First-principles data

Formula	Case	Method	Remark	Result
OSG network (SiCOH) of composition Si₃₂C₁₆O₄₈H₃₂ whose bridging units are 25% CH₂	reaction Si-O + H2S → Si-SH + H-O of one molecule with one Si-O bond, at one 1.62 Å bond picked as typical, with the attacked Si bonded to 4 O, and the leaving O to 2 Si at an angle of 136° to the bond, before the molecule comes	r²SCAN+rVV10	the glass is a bond-switching model	net atomic charge on the attacked Si (Bader) 3.26 e; net Bader charge on the departing O -1.64 e
single Ni adatom at a triangular-microfacet step edge (B step) on the (0001) face of Mg	-	transition-state theory on r²SCAN+rVV10	this method missed its lab check on barriers; the adatom is metastable, as it's lower once it enters or rearranges the surface	k_terrace per path for hopping (T = 25 °C) 4.7e+10 s⁻¹; k_terrace per path for hopping (T = 100 °C) 1.1e+11 s⁻¹
hydrolytic cleavage of the silicon–oxygen bond of the SiGe model compound SiH₂(GeH₃)-OH by H₃O⁺ in aqueous acid	3 further explicit waters, etchant at 1 mol/L, associative path	DLPNO-CCSD(T)/CBS//B3LYP-D4 plus ωB97M-V/SMD solvation	this method missed its lab check; the change with temperature is unreliable; probably too high, as the hydronium must stay beside the bond	log₁₀(k_TST/s⁻¹) per bond (80 °C, [etchant] = 1 M) 3.7; log₁₀(k_TST/s⁻¹) per bond (160 °C, [etchant] = 1 M) 3.9
bare monoclinic ZrO2(001)	ordered monolayer of the alcohol C18H38O (R-OH → RO* + H*, R = octadecyl, H* on a surface anion), 2.48 molecules per nm², 2 per cell	r²SCAN+rVV10 on rev-vdW-DF2 geometries	this kind of calculation missed its lab check; such changes were mostly too negative; the surface may rebuild to a lower form	ΔΦ (vacuum level shift, no band bending) -1.11 eV
anatase-phase TiO₂ with 1 Bi substituted for Ti and 1 H inserted interstitially in a cell of 16 formula units	lowest arrangement found, stress-free, space group Pm, the ideal anatase cell's axes a ≤ b, single domain at 0 K and fixed strain	r²SCAN+rVV10 with PBEsol's Born charges and ε∞	this method missed its lab check	average static dielectric constant 43.3; static dielectric constant along a 47.7; static dielectric tensor component εbb 55.3; static permittivity parallel to the c axis 26.9
bare GaAs(110)	As atom (bonded to 3 H, and to Ga of the surface) of intact adsorbed AsH3, coverage 0.74 per nm²	r²SCAN ΔSCF on r²SCAN+rVV10 geometries	its lab check passed, but had no case like this; its calibration, in a metal, may not carry over	As 3d5/2 binding energy (referenced to the vacuum level of the adsorbate-free surface, calibrated to one measured line) 48.15 eV
atomic Nb adsorbed on Si-terminated NbSi2(10-12) precovered with 15.6 Si per nm²	1.53 nm² cell	r²SCAN+rVV10//rev-vdW-DF2	the same calculation in rev-vdW-DF2 missed its lab check on clean surfaces; the surface itself rearranges; the layer rearranges into a lower form than its reference; an adsorbed state may be short-lived; the layer has a lower arrangement that the search missed; the layer is metastable	formation energy referenced to solid Nb -1.28 eV; ΔΔE_ads vs. clean surface (positive = weaker binding) -1.23 eV
near-surface diffusion of atomic N into the Ti(0001) slab	1.9 N atoms/nm², from its most stable site on the surface to that up to 2.15 Å deep	BEEF-vdW + harmonic transition-state theory on rescaled rev-vdW-DF2 geometries and vibrations	the same calculation in rev-vdW-DF2 missed its lab check; magnetic, but relaxed without spin	rate constant at 200 °C expressed as log₁₀(k/s⁻¹) 6.1; rate constant at 300 °C expressed as log₁₀(k/s⁻¹) 7.3; rate constant at 400 °C expressed as log₁₀(k/s⁻¹) 8.1